formula  symmetry  case  functional  remark  result
CdHgZn2Te4  P-4m2  -  r2SCAN  -  ΔH$_{f}$ -0.46 eV atom⁻¹
AlFeGe (001) surface  P4/nmm  16.4 Å thick layer  AM05  -  DOS near E$_{F}$ (about ±0.2 eV) 0.560 states/eV per atom
half-Heusler RhThSb (110) surface  -  4.7 Å thick layer  PBEsol  -  ionization potential 3.56 eV
CsAsF$_{4}$  C2  -  r2SCAN-L  doubtful  hole effective mass (harmonic mean over directions) 6.715 m0